With DFT-r2SCAN, we obtain for CrAs2 in C2/m an electronic density of states near the Fermi level (within about 0.2 eV) of 0.379 states/eV per atom.
With MS-PBEl, we obtain for Ba2O in P4/nmm, No. 129 an electronic density of states near the Fermi level (within about 0.2 eV) of 0.571 states/eV per atom.
Calculations on the (110) surface of CaSc2Pt3 in P4/mmm (9.2 Å film) with DFT-PBEsol (remark: doubtful) yield an electronic density of states near the Fermi level (within about 0.2 eV) of 0.514 states/eV per atom.
Calculations on Ca8Y in I4/mmm, No. 139 with DFT-PBEsol yield an electronic density of states near the Fermi level (within about 0.2 eV) of 1.529 states/eV per atom, a G_Hill of 8.57 GPa, a VRH-averaged elastic modulus E of 22.46 GPa, a C11 of 35.17 GPa, a C12 of 6.50 GPa and a C13 of 17.26 GPa.
Calculations on the (110) surface of InNiGe in F-43m (10.4 Å film) with DFT (LDA) yield an electronic density of states near the Fermi level (within about 0.2 eV) of 0.490 states/eV per atom.
With DFT-PBEsol, we obtain for eta-AuSn4 (001) in Ccce, No. 68 (6.5 Å slab) (remark: doubtful) an electronic density of states near the Fermi level (within about 0.2 eV) of 0.547 states/eV per atom.
With DFT-r2SCAN, we obtain for a slab cut parallel to the (110) plane of HfAgCuIn (thickness of about 14 Å, with substitution of the outermost Ag by Li) (remark: doubtful) an electronic density of states near the Fermi level (within about 0.2 eV) of 0.428 states/eV per atom.
With DFT-PBEsol, we obtain for La5CS4 (110) in I4/m, No. 87 (6.4 Å slab) an electronic density of states near the Fermi level (within about 0.2 eV) of 0.506 states/eV per atom.
With DFT-PBEsol, we obtain for Sc5TiAs6 (010) in C2/m, No. 12 (17.0 Å slab) an electronic density of states near the Fermi level (within about 0.2 eV) of 0.296 states/eV per atom.
Calculations on the (001) surface of AgCu4 in C2/m (8.2 Å film) with r²SCAN+D3(BJ)-ATM (remark: doubtful) yield an electronic density of states near the Fermi level (within about 0.2 eV) of 0.346 states/eV per atom.
Calculations on LaNiSb (11-20) in P63/mmc, No. 194 (10.9 Å slab) with DFT (LDA) yield an electronic density of states near the Fermi level (within about 0.2 eV) of 0.306 states/eV per atom.
With DFT-HSE06, we obtain for Fe5Si in Cmmm, No. 65 an electronic density of states near the Fermi level (within about 0.2 eV) of 0.332 states/eV per atom, a spin polarization near the Fermi level of -34.83 % and a maximum site-projected spin moment of 2.903 μB.
With DFT-PBEsol, we obtain for the (110) surface of NbMnFeAl in F-43m (4.2 Å film) an electronic density of states near the Fermi level (within about 0.2 eV) of 0.988 states/eV per atom, a spin polarization near the Fermi level of -16.61 % and a maximum site-projected spin moment of 2.368 μB.
Calculations on W2Cr (101) in I4/mmm, No. 139 (11.6 Å slab) with DFT-r2SCAN yield an electronic density of states near the Fermi level (within about 0.2 eV) of 0.659 states/eV per atom.
With DFT-PBEsol, we obtain for LaTiNi2Ge2 (11-20) in P-3m1, No. 164 (8.2 Å slab) an electronic density of states near the Fermi level (within about 0.2 eV) of 0.966 states/eV per atom.
With DFT-PBEsol, we obtain for WRuNi2 (100) in I4/mmm, No. 139 (7.3 Å slab) an electronic density of states near the Fermi level (within about 0.2 eV) of 1.073 states/eV per atom.